Simulation summary

Formula	Symmetry	Case	Functional	Remark	Result
InPdLu	P-62m	(0001)-plane biaxial strain: -2%	PET-MAD-S 1.6 (machine-learned potential)	-	ΔE vs. the undeformed cell 4.171 meV/atom; average in-plane stress (tensile positive) -1.649 GPa
LaYO3	P3m1	-1.5% biaxial strain in the (10-10) plane, other dimensions held	SevenNet-l3i5+D3(BJ) (machine-learned potential)	-	ΔE vs. the undeformed cell 5.644 meV/atom; average in-plane stress (tensile positive) -4.169 GPa
ZrSnS2Se2	-	sheet, +2% uniaxial strain along a shortest lattice vector, other dimensions held	PET-OMat-S (machine-learned potential)	-	ΔE vs. the undeformed cell 3.064 meV/atom; uniaxial membrane stress (negative in compression) 1.161 N/m
GeSi2	P3m1	-1% strain applied along the [0001] axis	Tersoff (force field)	-	ΔE vs. the undeformed cell 1.086 meV/atom; uniaxial tensile stress (negative in compression) -1.667 GPa
TiBr2 (titanium dibromide)	-	2D sheet, +2.4% uniaxial strain along the shortest lattice vector	SevenNet-0 (machine-learned potential)	-	ΔE vs. the undeformed cell 2.507 meV/atom; uniaxial membrane stress (negative in compression) 0.874 N/m
Nb4AsP3	C2	+2% strain applied along the [010] axis	PET-OMAD-S (machine-learned potential)	-	ΔE vs. the undeformed cell 3.018 meV/atom; uniaxial tensile stress (negative in compression) 3.003 GPa
Pb2SSe	Pmm2	+1% uniaxial strain along [010], other dimensions held	PET-OMAD-S (machine-learned potential)	doubtful	ΔE vs. the undeformed cell 1.044 meV/atom; uniaxial tensile stress (negative in compression) 1.196 GPa
TaNbRu6	P4/mmm	+1.5% uniaxial strain along [100]	PBEsol	doubtful	ΔE vs. the undeformed cell 2.303 meV/atom
CuCo2Ru	Imm2	-1.5% strain applied along the [010] axis	SevenNet-0 (machine-learned potential)	-	ΔE vs. the undeformed cell 1.319 meV/atom; uniaxial tensile stress (negative in compression) -2.360 GPa
Zn7S4Se3	R3m	(0001) in-plane biaxial strain of +1.5%, no out-of-plane cell relaxation	PBEsol	-	ΔE vs. the undeformed cell 4.320 meV/atom; average in-plane stress (tensile positive) 2.481 GPa
AlCdY3S7	P63	(0001)-plane biaxial strain: -0.75%	PBE	doubtful: it includes the strain energy of another functional's geometry	ΔE vs. the undeformed cell 3.871 meV/atom
cementite-type tricobalt carbide	-	-3.6% strain applied along the [100] axis	MACE-MPA-0 (machine-learned potential)	-	ΔE vs. the undeformed cell 10.59 meV/atom; uniaxial tensile stress (negative in compression) -10.84 GPa
tetragonal zirconia	-	(001)-plane biaxial strain: +1%	vdW-DF-cx	-	ΔE vs. the undeformed cell 3.813 meV/atom; average in-plane stress (tensile positive) 5.360 GPa
Sn2CdCa	P4/mmm	(001) in-plane biaxial strain of +2.4%, no out-of-plane cell relaxation	PBE	doubtful	ΔE vs. the undeformed cell 7.878 meV/atom
Ti8Si5Ge3	P2/m	+4.5% biaxial strain in the (001) plane, other dimensions held	PET-MAD-S 1.6 (machine-learned potential)	-	ΔE vs. the undeformed cell 44.58 meV/atom; average in-plane stress (tensile positive) 9.359 GPa
zinc blende gallium arsenide	F-43m	(001)-plane biaxial strain: -1.5%	PET-OMat-S (machine-learned potential)	-	ΔE vs. the undeformed cell 3.632 meV/atom; average in-plane stress (tensile positive) -1.629 GPa
In6P5As	Pm	(001)-plane biaxial strain: +3%	PBEsol	-	ΔE vs. the undeformed cell 18.10 meV/atom; average in-plane stress (tensile positive) 3.549 GPa
AlGa3O6	Cm	uniaxially strained by +1.5% along [001], zero transverse strain	MACE-MPA-0 (machine-learned potential)	-	ΔE vs. the undeformed cell 2.224 meV/atom; uniaxial tensile stress (negative in compression) 4.408 GPa
MoW3O12	Amm2	-1.2% strain applied along the [010] axis	PBE	-	ΔE vs. the undeformed cell 1.446 meV/atom; uniaxial tensile stress (negative in compression) -2.563 GPa
SnCuAg	I4/mmm	+2.4% strain applied along the [110] axis	PET-OMAD-S (machine-learned potential)	-	ΔE vs. the undeformed cell 2.167 meV/atom; uniaxial tensile stress (negative in compression) 1.531 GPa
WN	I4/mmm	+1.2% biaxial strain in the (001) plane	PET-OMAD-S (machine-learned potential)	-	ΔE vs. the undeformed cell 7.416 meV/atom; average in-plane stress (tensile positive) 8.160 GPa
beta-TaNO	-	-3.6% strain applied along the [001] axis	CHGNet 0.3.0 (machine-learned potential)	-	ΔE vs. the undeformed cell 9.022 meV/atom; uniaxial tensile stress (negative in compression) -6.692 GPa
Nb2TaK3O9	Cmmm	(001)-plane biaxial strain: -0.8%	MACE-MPA-0 (machine-learned potential)	-	ΔE vs. the undeformed cell 2.137 meV/atom; average in-plane stress (tensile positive) -3.291 GPa
GaSc4YN6	Cmmm	(010)-plane biaxial strain: +1.6%	r2SCAN+rVV10	-	ΔE vs. the undeformed cell 7.130 meV/atom; average in-plane stress (tensile positive) 5.891 GPa